Calculated properties

monoclinic Cr3Cs2RbSe6 (space group #8) / r²SCAN / B0 47 GPa
tetragonal Cr4Fe5 (space group #139) / MEAM (force field) / B0 181 GPa
hexagonal AuBaSn (space group #187) / r²SCAN (remark: doubtful: it relaxed to a cell whose proportions differ from the given one's by over 8%) / B0 38 GPa
orthorhombic MoNi2 (space group #63) / SevenNet-0 (machine-learned potential) / B0 231 GPa
SrScPt2Zn (space group I-4m2) / PET-MAD-S 1.6 (machine-learned potential) / B0 83 GPa
monoclinic BeSb2 (space group #15) / MACE-MPA-0 (machine-learned potential) / B0 57 GPa
Ti5Ru4Rh (space group P4/mmm) / PET-OMAD-S (machine-learned potential) / B0 203 GPa
Ba2CdBi2 (space group Cmc21) / GGA-PBEsol / B0 29 GPa
monoclinic Cd2Hg2Mg3Se10Zn3 (space group #6) / PET-OMAD-S (machine-learned potential) / B0 52 GPa
trigonal Au2Ge2MgSr (space group #164) / GGA-PBEsol / B0 72 GPa
tetragonal CuTiZr (space group #129) / GGA-PBEsol / B0 121 GPa
orthorhombic Au5GaSc6 (space group #65) / GGA-PBEsol / B0 111 GPa
TiMnSb (space group Pnma) / PET-OMat-S (machine-learned potential) / B0 87 GPa
tetragonal Al4Co5Ti (space group #123) / r²SCAN (remark: doubtful) / B0 177 GPa
monoclinic HfN6Sc5 (space group #12) / GGA-PBEsol / B0 225 GPa
Y2CoIr2Rh (space group C2/m) / r²SCAN / B0 184 GPa
tetragonal AsYZr (space group #129) / GGA-PBEsol / B0 100 GPa
CuAlSeS (space group Cc) / GGA-PBEsol / B0 81 GPa
tetragonal Co2Mo4NbTi5 (space group #139) / GGA-PBEsol / B0 192 GPa
monoclinic Al2As5Ga3InP (space group #8) / GFN1-xTB (tight binding) / B0 57 GPa
monoclinic In6S2Se3Te (space group #8) / rVV10 / B0 27 GPa
Nb5Au (space group P-1) / r²SCAN / B0 184 GPa
Ni2AuZn (space group P4/mmm) / GGA-PBEsol / B0 186 GPa
tetragonal AuMoV2 (space group #129) / GGA-PBEsol / B0 214 GPa